DFT (r2SCAN) predicts that Y3Mg2 (space group R-3c) has a mean Bader charge (Y) of 0.79 e and a mean Bader charge (Mg) of -1.18 e.